DFT results

Within DFT-LDA, orthorhombic V2W3Sn [No. 65] (remark: doubtful: it includes the strain energy of another functional's geometry) is found to have a mixing enthalpy with respect to Cmmm V5Sn and Cmmm W5Sn of 53.27 meV/atom.